Computed values

## TiW (space group Cmmm)
r2SCAN results
elastic shear modulus: 55 GPa
modulus of elasticity in tension: 151 GPa

## Ba3Ga3N5 (space group C2/c)
Boltzmann equation in r²SCAN results
r2SCAN BTE coherent share of κ_lat at room temperature: 25.09 %
mean relative phonon linewidth at room temperature (r2SCAN): 2.3 %